Within PBEsol, grain boundary diffusion of Ti along the Σ7 (321)[-111] symmetric tilt boundary in fcc Al (remark: the same calculation in r2SCAN missed its lab check; metastable, as the host can rebuild around the defect) is found to have an energy of the pair of substitutional Ti and a vacancy on Al sites above the most stable state of Ti there of 0.43 eV.